ordered Mg0.25Hg0.75S (space group I-42m) | TASK | m_e*: 0.17 m0